| formula | space group | method | volume [Å³/atom] |
|---|---|---|---|
| Cs₂Li₂SeS | No. 2 | HSE06 hybrid DFT | 37.4 |
| TaNb5Al7 | R3m | SevenNet-l3i5 (machine-learned potential) | 16.6 |